{"compound": "monoclinic HfO2", "space_group": "P21/c", "system": "F on O's site, charge 0, spin 1/2, on the O site with 3 Hf at a mean 2.08 Å, about C1 symmetry, nucleus: Hf with 7 O at 2.06 to 2.28 Å, 3.27 Å from the atom with the most spin", "method": "PBEsol on HSE06 geometries", "remark": "hardly checked against measurements for such a metal; the orbital term is left out, and may be large; the isotropic part lacks core polarization", "isotropic ¹⁷⁷Hf hyperfine coupling a [MHz]": -0.18, "axial ¹⁷⁷Hf hyperfine coupling b (A∥ = a + 2b) [MHz]": 2.56}
{"compound": "HfZrO4", "space_group": "Pc, #7", "system": "Vac_Hf-Vac_O pair, polar orthorhombic phase, Hf and Zr in alternate (001) planes, charge -1, spin 1/2, on the O site with 2 Hf and 1 Zr at a mean 2.11 Å, about C1 symmetry, nucleus: Hf with 8 O at 2.05 to 2.70 Å, 2.7 Å from the atom with the most spin", "method": "DD-PBE0 on HSE06 geometries", "remark": "this charge is never the stable one; the isotropic part lacks core polarization", "isotropic ¹⁷⁷Hf hyperfine coupling a [MHz]": -8.16, "axial ¹⁷⁷Hf hyperfine coupling b (A∥ = a + 2b) [MHz]": -0.39}
{"compound": "hafnon (HfSiO4)", "system": "P_Si, charge -2, spin 1/2, about C1 symmetry, nucleus: Hf with 8 O at 2.03 to 2.29 Å, 3.47 Å from the atom with the most spin", "method": "PBEsol on HSE06 geometries", "remark": "this charge is never the stable one; the isotropic part lacks core polarization", "isotropic ¹⁷⁷Hf hyperfine coupling a [MHz]": -3.81, "axial ¹⁷⁷Hf hyperfine coupling b (A∥ = a + 2b) [MHz]": -0.33}